r2SCAN+rVV10 predicts that rhombohedral Sb3AsTe3 in R-3m, rhombohedral has a magnetization M of 0.00 μB per atom.
DFT-r2SCAN predicts that trigonal Ba2Mg(CO3)3 in P31c, trigonal has a magnetization M of 0.00 μB per atom.
ab initio molecular dynamics (r2SCAN+rVV10, at a learned potential's melting point) predicts that NdPtAl3 in I4mm (remark: with its light atoms made heavier) has an average atomic diffusion coefficient in the melt at the calculated melting point (AIMD) of 1.6 10⁻⁵ cm²/s.
r2SCAN+U gives CaMoF6 in R-3 (remark: the magnetic order is undecided) a largest local moment of 1.13 Bohr magnetons, a μ_0M_s of 0.18 T and an E(lowest non-FM order) − E(FM) of 0.0 meV per magnetic atom.
DFT-r2SCAN predicts that orthorhombic BaRh5As3 in Cmcm, orthorhombic has a G of 58 GPa and an E-modulus of 155 GPa.
BEEF-vdW against the same mixture relaxed again predicts that monoclinic Na3Mg2SbS6 in C2/m, monoclinic (compare: mixture) has a ΔE vs. competing-phase mixture (BEEF-vdW) of -8 meV atom⁻¹.
DFT-r2SCAN predicts that tetragonal SnGe2O6 in P4_2/mnm, tetragonal has a magnetization M of 0.00 μB per atom.
the RPA on the bulk modulus (on r2SCAN's orbitals) gives orthorhombic W2CoB2 in Immm, orthorhombic a B_RPA of 344 GPa.